Computed values

Ba2Ga3Al4Ge in P-4m2 was studied in HSE06 hybrid DFT, where its calculated energy gap equals 0.0 eV.
Within WC, Ti8SiGeC4S2 in Imm2 (at 4 GPa) is found to have a calculated energy gap of 0.0 eV.
Within GW (G₀W₀@HSE06), tetragonal FeO4 in I-42m is found to have a calculated energy gap of 4.3 eV.
Within OFR2, rhombohedral PtRu in R-3m is found to have a calculated energy gap of 0.0 eV.
Within HSEsol, Al9Ga3N2 in P-3m1 is found to have a calculated energy gap of 0.0 eV.
Within r2SCAN meta-GGA, a sheet of BiSb3SeTe5 is found to have a calculated energy gap of 0.9 eV.
Co6Al5Ga3 in Pm (Pm order with 75% unlike pairs) was studied in GGA-PBEsol, where its calculated energy gap equals 0.0 eV.
orthorhombic CSe in Pnma was studied in B3LYP, where its calculated energy gap equals 4.5 eV.
triclinic C12H12N2Te2 in P-1 was studied in HSE06+D3(BJ), where its calculated energy gap equals 2.2 eV.
monoclinic Sc4As2Se3 in C2/m was studied in BEEF-vdW, where its calculated energy gap equals 0.2 eV.
trigonal Sn3Zn3Se4Te2 in P3m1 was studied in M08-SO (remark: doubtful), where its calculated energy gap equals 1.4 eV.
tetragonal HgCu2SbS4 in I-42m was studied in r2SCAN meta-GGA, where its calculated energy gap equals 0.0 eV.
Within MS1, orthorhombic LuZrNO2 in I212121 (under 8 GPa) is found to have a calculated energy gap of 2.6 eV.
Within HSE06+D3, trigonal In6TeSe2S3 in P3m1 (uniaxial [11-20] strain of -3%) is found to have a calculated energy gap of 0.5 eV.
4H-Ge in P63/mmc (+3% [11-20]/[1-100] shear strain) was studied in r2SCANh, where its calculated energy gap equals 0.6 eV.
Mg3Zn3Se5Te in P3m1 was studied in SCAN0, where its calculated energy gap equals 2.8 eV.